Computed values

| Compound | Space group | Theory | Result | expt. |
|---|---|---|---|---|
| tetragonal HMgRh | No. 123 | r2SCAN+rVV10 | total magnetic moment per atom 0.00 Bohr magnetons per atom | - |
| chalcopyrite CuGaS2 | No. 122 | r2SCAN meta-GGA | lightest principal electron mass 0.18 mₑ; heaviest principal electron mass 0.19 mₑ; m*_DOS,e 0.18 mₑ; energy separation to the next conduction band at the CBM 1.10 eV; minimum energy separation to the next conduction band for states near the CBM 1.03 eV; absolute CBM offset between spin channels 0.00 eV | electron mass = 0.13 m_e (phase-shift-difference) |
| HfNbCAs | P-3m1 | r2SCAN meta-GGA | E_f -0.96 eV per atom | - |
| cubic C2La | No. 205 | r2SCAN meta-GGA | ρ 5.04 g/cm^3; energy above the convex hull of competing phases 240 meV atom⁻¹; E_coh 6.47 eV per atom; DOS at E_F 0.44 per eV per atom | C2La (CaC2 type, I4/mmm): density = 5.319 g/cm³ |